First-principles data

crystal; symmetry; method; optical dielectric constant calculated with r2SCAN; measured
CuAl3PN5; P21; r²SCAN; 4.90; -
CsAlAs2Se5; P1; r²SCAN; 5.23; -
In4Se3; Pnnm; r²SCAN; 12.97; -
K3Cu3P2; R-3m; r²SCAN; 6.94; -
K2BiInS4; P2/c; r²SCAN; 5.96; -
Pb3Zr2TiO12; P2/c; r²SCAN; 5.78; -
K2Ba2ZrTiTa2O12; R-3m; r²SCAN; 5.02; -
Y3BiO6; P-1; r²SCAN; 4.15; -
Ga2O3; R-3m; r²SCAN; 3.79; Ga2O3 (β, C2/m): electronic permittivity = 3.53
OsC2O2I2; P-1; r²SCAN; 4.07; -
In2GaN3; Cmc21; r²SCAN; 7.30; -
TlBi7V8O32; P2; r²SCAN; 5.82; -